Calculated properties

Br1 I1 Pb1 (space group R3m) by rev-vdW-DF2 -> calculated bandgap 2.3 eV
ilmenite-type magnesium metastannate(0001) surface, 9.5 Å thick film by BLYP+D3(BJ) -> calculated bandgap 2.8 eV; vs lab value: MgSnO3 (phase not stated): optical gap 3.38 eV (film, direct allowed, spray-deposited from 1:1 Mg:Sn solution, annealed at 500 C, Tauc plot)